Computed values

1. amorphous SiO₂ with 4.1 OH per 100 Å² of surface, TiCl4 adsorbed on a full inhibitor layer of bis(dimethylamino)dimethylsilane (bound by SiMe2(NMe2)2 + H* → SiC4H12N* + C2H7N; 2.1 per nm²), less one molecule per cell,, surface cell area 1.45 nm²: r2SCAN+rVV10 (remark: one patch of a glass that a learned potential made; the reference layer relaxed to a lower form; the slab has a lower form) nearest-neighbour distance from the molecule's Cl to surface H 2.43 Å, shortest distance from the molecule's Ti to an inhibitor's N 2.48 Å, nearest-neighbour distance from the molecule's Ti to surface O 2.18 Å, Ti height of the precursor above the pristine layer's top heavy atom -0.8 Å, total Bader charge of the adsorbed molecule -0.14 e
2. amorphous Al2O3 with 7.2 OH per nm², MoCl5 adsorbed on a full inhibitor layer of methanesulfonic acid (bound by MeSO3H + OH* → CH3SO3* + H2O; 3.6 per nm²), less one molecule per cell,, 1.11 nm² cell: r2SCAN+rVV10 (remark: one patch of a glass that a learned potential made; the adsorbed precursor has a lower state, perhaps behind a barrier; the slab has a lower form) nearest-neighbour distance from the molecule's Cl to surface H 2.33 Å, shortest distance from the molecule's Mo to an inhibitor's O 2.20 Å, Mo height of the precursor above the pristine layer's top heavy atom -0.4 Å, total Bader charge of the adsorbed molecule -0.09 e
3. amorphous HfO₂ with 6.7 OH per 100 Å² of surface, HfCl4 adsorbed on a full inhibitor layer of bis(dimethylamino)dimethylsilane (bound by SiMe2(NMe2)2 + H* → SiC4H12N* + C2H7N; 1.7 per nm²), less one molecule per cell,, surface cell area 1.19 nm²: r2SCAN+rVV10 (remark: one patch of a glass that a learned potential made) nearest-neighbour distance from the molecule's Cl to surface H 2.21 Å, nearest-neighbour distance from the molecule's Hf to surface O 1.96 Å, Hf height of the precursor above the pristine layer's top heavy atom -3.1 Å, total Bader charge of the adsorbed molecule -0.22 e
4. a-Si₃N₄ surface bearing 4.3 NH₂ groups and 4.3 NH groups per nm², MoCl5 adsorbed on a full inhibitor layer of CF3COOH (bound by CF3COOH + NH2* → C2O2F3* + NH3; 3.4 per nm²), surface cell area 1.16 nm²: r2SCAN+rVV10 (remark: one patch of a glass that a learned potential made; the slab has a lower form) nearest-neighbour distance from the molecule's Cl to surface H 2.67 Å, Mo height of the precursor above the pristine layer's top heavy atom -0.2 Å, total Bader charge of the adsorbed molecule 0.04 e